r2SCAN+rVV10 gives the reaction H(g) + SiH2Cl* → SiH2* + HCl(g) (abstraction by a radical) at a surface C atom at a step's edge on otherwise H-covered 4H-SiC(0001) with bilayer steps (a neighbouring C bears H, 2.62 nm² cell) (remark: not checked against measurements) an adsorption energy before reaction (negative if bound) of -0.13 eV.